K2AgBi (Cmcm), electrons; r2SCAN + SOC (remark: The undoped crystal's own electrons and holes change the coefficient by 10 μV/K or more up to 10¹⁸ per cm³ at 900 K, and the second set's often at heavier doping and lower temperature too. Those values hang on the gap, and on giving electrons and holes the same relaxation time. r2SCAN usually makes a gap too narrow. HSE06 gives these bands a gap of 1.12 eV); Seebeck coefficient at 900 K (doping 1e+18 per cm³): -532 μV/K; Seebeck coefficient at 900 K (doping 1e+19 per cm³): -357 μV/K; Seebeck coefficient at 900 K (doping 1e+20 per cm³): -202 μV/K; Seebeck coefficient at 900 K (doping 1e+21 per cm³): -119 μV/K
potassium nitrate phase IV, electron carriers; HSE06 + SOC (remark: The electrons are so heavy that they may hop rather than move in bands, which the calculation assumes); Seebeck coefficient at 900 K (doping 1e+18 per cm³): -820 μV/K; Seebeck coefficient at 900 K (doping 1e+19 per cm³): -621 μV/K; Seebeck coefficient at 900 K (doping 1e+20 per cm³): -423 μV/K; Seebeck coefficient at 900 K (doping 1e+21 per cm³): -222 μV/K
Ba2ZrS4 (I4/mmm, #139), electron carriers; r2SCAN + SOC (remark: The undoped crystal's own electrons and holes change the coefficient by 10 μV/K or more up to 10¹⁸ per cm³ at 900 K, and the second set's often at heavier doping and lower temperature too. Those values hang on the gap, and on giving electrons and holes the same relaxation time. r2SCAN usually makes a gap too narrow. HSE06 gives these bands a gap of 1.35 eV); Seebeck coefficient at 900 K (doping 1e+18 per cm³): -457 μV/K; Seebeck coefficient at 900 K (doping 1e+19 per cm³): -348 μV/K; Seebeck coefficient at 900 K (doping 1e+20 per cm³): -155 μV/K
orthorhombic yttrium cobaltite, holes; r2SCAN+U + SOC (remark: The holes are so heavy that they may hop rather than move in bands, which the calculation assumes); Seebeck coefficient at 900 K (doping 1e+18 per cm³): 923 μV/K; Seebeck coefficient at 900 K (doping 1e+19 per cm³): 727 μV/K; Seebeck coefficient at 900 K (doping 1e+20 per cm³): 528 μV/K; Seebeck coefficient at 900 K (doping 1e+21 per cm³): 330 μV/K
Bi4V2O11 (Cm, #8), holes; HSE06 + SOC; Seebeck coefficient at 900 K (doping 1e+18 per cm³): 778 μV/K; Seebeck coefficient at 900 K (doping 1e+19 per cm³): 580 μV/K; Seebeck coefficient at 900 K (doping 1e+20 per cm³): 382 μV/K; Seebeck coefficient at 900 K (doping 1e+21 per cm³): 186 μV/K
SnH5C2PO3 (Cc, #9), holes; r2SCAN + SOC; Seebeck coefficient at 900 K (doping 1e+18 per cm³): 819 μV/K; Seebeck coefficient at 900 K (doping 1e+19 per cm³): 621 μV/K; Seebeck coefficient at 900 K (doping 1e+20 per cm³): 422 μV/K; Seebeck coefficient at 900 K (doping 1e+21 per cm³): 221 μV/K
ZnGa2Se2S2 (C2, #5), holes; HSE06 + SOC; Seebeck coefficient at 900 K (doping 1e+18 per cm³): 716 μV/K; Seebeck coefficient at 900 K (doping 1e+19 per cm³): 519 μV/K; Seebeck coefficient at 900 K (doping 1e+20 per cm³): 327 μV/K; Seebeck coefficient at 900 K (doping 1e+21 per cm³): 164 μV/K
barium hexaboride (BaB6) (Pm-3m, #221), electron carriers; HSE06 + SOC; Seebeck coefficient at 900 K (doping 1e+18 per cm³): -70 μV/K; Seebeck coefficient at 900 K (doping 1e+19 per cm³): -200 μV/K; Seebeck coefficient at 900 K (doping 1e+20 per cm³): -176 μV/K
SrCa2SbN (P4/mmm, #123), holes; r2SCAN + SOC (remark: The undoped crystal's own electrons and holes change the coefficient by 10 μV/K or more up to 10¹⁸ per cm³ at 600 K and up to 10¹⁹ at 900 K, and the second set's often at heavier doping and lower temperature too. Those values hang on the gap, and on giving electrons and holes the same relaxation time. r2SCAN usually makes a gap too narrow. HSE06 gives these bands a gap of 0.87 eV); Seebeck coefficient at 900 K (doping 1e+18 per cm³): 74 μV/K; Seebeck coefficient at 900 K (doping 1e+19 per cm³): 319 μV/K; Seebeck coefficient at 900 K (doping 1e+20 per cm³): 181 μV/K; Seebeck coefficient at 900 K (doping 1e+21 per cm³): 87 μV/K
ferroelectric lithium niobate (R3c, #161), holes; HSE06 + SOC; Seebeck coefficient at 900 K (doping 1e+18 per cm³): 907 μV/K; Seebeck coefficient at 900 K (doping 1e+19 per cm³): 708 μV/K; Seebeck coefficient at 900 K (doping 1e+20 per cm³): 510 μV/K; Seebeck coefficient at 900 K (doping 1e+21 per cm³): 314 μV/K
SrYAgSeS2 (Cmcm, #63), holes; r2SCAN + SOC; Seebeck coefficient at 900 K (doping 1e+18 per cm³): 706 μV/K; Seebeck coefficient at 900 K (doping 1e+19 per cm³): 508 μV/K; Seebeck coefficient at 900 K (doping 1e+20 per cm³): 313 μV/K; Seebeck coefficient at 900 K (doping 1e+21 per cm³): 131 μV/K
pyrochlore lanthanum dititanate (Fd-3m, #227), holes; HSE06 + SOC; Seebeck coefficient at 900 K (doping 1e+18 per cm³): 804 μV/K; Seebeck coefficient at 900 K (doping 1e+19 per cm³): 605 μV/K; Seebeck coefficient at 900 K (doping 1e+20 per cm³): 408 μV/K; Seebeck coefficient at 900 K (doping 1e+21 per cm³): 213 μV/K
high-temperature germanium diselenide, holes; HSE; Seebeck coefficient at 900 K (doping 1e+18 per cm³): 702 μV/K; Seebeck coefficient at 900 K (doping 1e+19 per cm³): 504 μV/K; Seebeck coefficient at 900 K (doping 1e+20 per cm³): 306 μV/K; Seebeck coefficient at 900 K (doping 1e+21 per cm³): 114 μV/K
Cu2MgSiSe3S (Cm, #8), holes; r2SCAN + SOC; Seebeck coefficient at 900 K (doping 1e+18 per cm³): 785 μV/K; Seebeck coefficient at 900 K (doping 1e+19 per cm³): 587 μV/K; Seebeck coefficient at 900 K (doping 1e+20 per cm³): 391 μV/K; Seebeck coefficient at 900 K (doping 1e+21 per cm³): 210 μV/K
Cd2OS (Cmc21), holes; r2SCAN + SOC (remark: The undoped crystal's own electrons and holes change the coefficient by 10 μV/K or more up to 10¹⁸ per cm³ at 600 K and up to 10¹⁹ at 900 K, and the second set's often at heavier doping and lower temperature too. Those values, of which some even have their sign reversed, hang on the gap, and on giving electrons and holes the same relaxation time. r2SCAN usually makes a gap too narrow. HSE06 gives these bands a gap of 1.06 eV); Seebeck coefficient at 900 K (doping 1e+18 per cm³): -102 μV/K; Seebeck coefficient at 900 K (doping 1e+19 per cm³): 289 μV/K; Seebeck coefficient at 900 K (doping 1e+20 per cm³): 341 μV/K; Seebeck coefficient at 900 K (doping 1e+21 per cm³): 150 μV/K
Au3ScO6 (P-1), electrons; r2SCAN + SOC (remark: The undoped crystal's own electrons and holes change the coefficient by 10 μV/K or more up to 10¹⁸ per cm³ at 900 K, and the second set's often at heavier doping and lower temperature too. Those values hang on the gap, and on giving electrons and holes the same relaxation time. r2SCAN usually makes a gap too narrow. HSE06 gives these bands a gap of 2.52 eV); Seebeck coefficient at 900 K (doping 1e+18 per cm³): -692 μV/K; Seebeck coefficient at 900 K (doping 1e+19 per cm³): -610 μV/K; Seebeck coefficient at 900 K (doping 1e+20 per cm³): -414 μV/K; Seebeck coefficient at 900 K (doping 1e+21 per cm³): -215 μV/K
barium tetragermanate-type BaSi4O9 (P321, #150), electron carriers; r2SCAN + SOC; Seebeck coefficient at 900 K (doping 1e+18 per cm³): -616 μV/K; Seebeck coefficient at 900 K (doping 1e+19 per cm³): -419 μV/K; Seebeck coefficient at 900 K (doping 1e+20 per cm³): -232 μV/K; Seebeck coefficient at 900 K (doping 1e+21 per cm³): -100 μV/K
ZrCl (R-3m), holes; r2SCAN + SOC (remark: The undoped crystal's own electrons and holes change the coefficient by 10 μV/K or more up to 10²⁰ per cm³ at 300 K, up to 10²⁰ at 600 K and up to 10²¹ at 900 K, and the second set's often at heavier doping and lower temperature too. Those values, of which some even have their sign reversed, hang on the overlap, and on giving electrons and holes the same relaxation time. r2SCAN can close a real gap. HSE06 gives these bands no gap); Seebeck coefficient at 900 K (doping 1e+18 per cm³): -47 μV/K; Seebeck coefficient at 900 K (doping 1e+19 per cm³): -46 μV/K; Seebeck coefficient at 900 K (doping 1e+20 per cm³): -40 μV/K; Seebeck coefficient at 900 K (doping 1e+21 per cm³): 20 μV/K
lanthanum oxycarbonate (La2O2(CO3)) (Ama2, #40), electron carriers; r2SCAN + SOC; Seebeck coefficient at 900 K (doping 1e+18 per cm³): -735 μV/K; Seebeck coefficient at 900 K (doping 1e+19 per cm³): -537 μV/K; Seebeck coefficient at 900 K (doping 1e+20 per cm³): -339 μV/K; Seebeck coefficient at 900 K (doping 1e+21 per cm³): -146 μV/K
monoclinic NaSbS2 (C2/c), holes; r2SCAN + SOC; Seebeck coefficient at 900 K (doping 1e+18 per cm³): 545 μV/K; Seebeck coefficient at 900 K (doping 1e+19 per cm³): 358 μV/K; Seebeck coefficient at 900 K (doping 1e+20 per cm³): 182 μV/K; Seebeck coefficient at 900 K (doping 1e+21 per cm³): 92 μV/K
Cu2Al2TeS3 (C2, #5), holes; r2SCAN + SOC; Seebeck coefficient at 900 K (doping 1e+18 per cm³): 782 μV/K; Seebeck coefficient at 900 K (doping 1e+19 per cm³): 584 μV/K; Seebeck coefficient at 900 K (doping 1e+20 per cm³): 388 μV/K; Seebeck coefficient at 900 K (doping 1e+21 per cm³): 206 μV/K
Rb4Mg3H10 (Cmce, #64), holes; HSE06 + SOC; Seebeck coefficient at 900 K (doping 1e+18 per cm³): 760 μV/K; Seebeck coefficient at 900 K (doping 1e+19 per cm³): 561 μV/K; Seebeck coefficient at 900 K (doping 1e+20 per cm³): 364 μV/K; Seebeck coefficient at 900 K (doping 1e+21 per cm³): 171 μV/K
SrCaSi (Pnma, #62), electron carriers; HSE06 + SOC; Seebeck coefficient at 900 K (doping 1e+18 per cm³): -465 μV/K; Seebeck coefficient at 900 K (doping 1e+19 per cm³): -341 μV/K; Seebeck coefficient at 900 K (doping 1e+20 per cm³): -181 μV/K; Seebeck coefficient at 900 K (doping 1e+21 per cm³): -101 μV/K
LaAsO3 (P21/m, #11), electron carriers; r2SCAN + SOC; Seebeck coefficient at 900 K (doping 1e+18 per cm³): -731 μV/K; Seebeck coefficient at 900 K (doping 1e+19 per cm³): -533 μV/K; Seebeck coefficient at 900 K (doping 1e+20 per cm³): -337 μV/K; Seebeck coefficient at 900 K (doping 1e+21 per cm³): -153 μV/K